Sn5SiO12P2 (Cc, No. 9) / r2SCAN+rVV10 / net moment: 0.0 μB per atom
HfCs2I6 (P-3m1, No. 164) / r²SCAN / net moment: 0.0 μB per atom
HfZr (P-6m2) / r²SCAN / net moment: 0.0 μB per atom
ZnGeCl4 (P21/m, No. 11) / r2SCAN+D4 / net moment: 0.0 μB per atom
Na3BP2 (C2/m) / r2SCAN+rVV10 / net moment: 0.0 μB per atom
NpBa2LiO6 (Fm-3m, No. 225) / r²SCAN / net moment: 0.0 μB per atom
defect chalcopyrite Ga2ZnS4 (I-4, No. 82) / r2SCAN+rVV10 / net moment: 0.0 μB per atom
Ni3Hf2Ge4 (Cmce, No. 64) / r²SCAN / net moment: 0.0 μB per atom
AlBe4C3 (R-3m, No. 166) / r²SCAN / net moment: 0.0 μB per atom
MgSr2H6 (P-3m1, No. 164) / r²SCAN / net moment: 0.0 μB per atom
K2SnO2 (Pbcn) / r²SCAN / net moment: 0.0 μB per atom
GdAg2In (Fm-3m) / r²SCAN / net moment: 0.0 μB per atom
Mo3Se2Br (P21/m, No. 11) / rev-vdW-DF2 / net moment: 0.0 μB per atom
Bi2YLi3Se2S4 (C2/m, No. 12) / r2SCAN+D4 / net moment: 0.0 μB per atom
PtBa (Pm-3m, No. 221) / r²SCAN / net moment: 0.0 μB per atom
Y3Se4 (Pm-3m) / r2SCAN+rVV10 / net moment: 0.0 μB per atom
Pb2GaMg6 (P-62m, No. 189) / r²SCAN / net moment: 0.0 μB per atom
WTiS5 (Pmn21, No. 31) / r2SCAN+rVV10 / net moment: 0.0 μB per atom
In5IrYb (P4/mmm, No. 123) / r²SCAN / net moment: 0.0 μB per atom
Al5AsO9 (Cmc21, No. 36) / r²SCAN / net moment: 0.0 μB per atom
LiH (Fm-3m) / r2SCAN+D4 / net moment: 0.0 μB per atom
Ir3ScLu2 (P-3m1, No. 164) / r²SCAN / net moment: 0.0 μB per atom
AuBa3 (Immm, No. 71) / r²SCAN / net moment: 0.0 μB per atom
ZrF4 (C2/c) / r²SCAN / net moment: 0.0 μB per atom
GeCl3 (R-3) / rev-vdW-DF2 / net moment: 0.0 μB per atom
NaK2BP2 (P4/mbm, No. 127) / r2SCAN+rVV10 / net moment: 0.0 μB per atom
Pt3Zn2O8 (P2/m, No. 10) / r²SCAN / net moment: 0.0 μB per atom
ordered Ga0.5Al1.5O3 (R3, No. 146) / HSE06 / net moment: 0.0 μB per atom
MgRh2Ge (Fm-3m) / r²SCAN / net moment: 0.0 μB per atom
CuLi3Cl2 (P4/nmm, No. 129) / optB86b-vdW / net moment: 0.0 μB per atom
HfBeCu2Te4 (P-42m, No. 111) / r²SCAN / net moment: 0.0 μB per atom
BaGe2 (Cmcm, No. 63) / r²SCAN / net moment: 0.0 μB per atom